Computed values

With HSE03, we obtain for Pb5SnS5Te [P3m1] a calculated band gap of 0.3 eV.
Calculations on HgPbMn2Te4 [C2/m] (on the lattice of HgPbZn2Te4) with LDA yield a density of states within about 0.2 eV of the Fermi level of 0.452 states/eV per atom, a spin polarisation near the Fermi level of 36.70 % and a largest spin moment on one atom of 4.218 μB.
Calculations on C16H11ClO [P1] with HSE06+BSE yield a binding energy of the lowest direct exciton of 1.860 eV and an energy of the lowest bright exciton of 2.273 eV.
Calculations on Na3Cs3P2 [P3m1] with r2SCAN (remark: doubtful: the gap is so narrow that the bands may be inverted) yield a mean electron effective mass of 0.15 electron masses.
With LDA, we obtain for Zr5Al15La3O37 [Cc] (remark: doubtful: it includes the strain energy of another functional's geometry) a formation energy of -3.5 eV per atom.
Calculations on Ru3Ti5 [P4/mmm] (biaxially strained by +1.6% in the (100) plane) with HSE12s yield a calculated band gap of 0.0 eV.
With PET-OMat-S (machine-learned potential), we obtain for V3BaO8 [C2/m] a volume of 16 Å³ per atom.
With HSE06, we obtain for FeRh2Nb [P4/mmm] (remark: doubtful: it includes the strain energy of another functional's geometry) a formation energy of -0.5 eV per atom.
With TM, we obtain for V6O [P-31m] (on the lattice of Fe6O) a density of states within about 0.2 eV of the Fermi level of 1.273 states/eV per atom.
Calculations on ZrNi8 [I4/mmm] (no spin) with r2SCAN yield a volume of 11 Å³ per atom.
With HSEsol, we obtain for AlTa2C [P6_3/mmc] (P = 15 GPa) a density of states within about 0.2 eV of the Fermi level of 0.239 states/eV per atom.
With PBEsol, we obtain for TiZr3Ba4O12 [P4/mmm] (P = 6 GPa) (remark: doubtful) a hole mass (harmonic mean over directions) of 1.347 m_e.
With r2SCAN, we obtain for InBa2SbP [P2_1/m] (P = 0.5 GPa) a volume of 36 Å³ per atom.
Calculations on GaRbTe2 [Ama2] with r2SCAN yield a volume of 43 Å³ per atom.
Calculations on BiTiO3 [Pm-3m] with r²SCAN+rVV10 yield a formation energy of -2.2 eV per atom.
With LDA, we obtain for InCu2AuCo2 [P3m1] a net magnetic moment of 0.3 μB per atom.